Computed values

Task: estimate the r2SCAN result for the polar Pca2₁ phase of ZrO2 with 6.25 cat.% Mg and compensating vacancies on 3.12% of O sites (epitaxially strained to the (001) plane of the polar phase at -2% biaxial strain, in its own lowest-energy orientation, single Zr30Mg2O62 SQS) (remark: not checked against measurements).
Answer: ΔE relative to the m-phase film 17.8 meV per formula unit

Q: What does PBEsol give for Gd-doped, O-deficient tetragonal ZrO2 (P42/nmc) with Gd on 12.5% of cation sites and compensating vacancies on 3.12% of O sites (epitaxially strained to the (001) plane of the polar phase at -2% biaxial strain, in its own lowest-energy orientation, single Zr28Gd4O62 SQS) (remark: the same calculation in r2SCAN+rVV10 missed its lab check)?
A: The ΔE relative to the m-phase film is -34.6 meV per formula unit.